Calculated properties

HSE06 predicts that the (11-20) BaSrO2 surface (P-6m2, no. 187) (3.6 Å thick layer) has an electron affinity (EA) of 1.0 eV.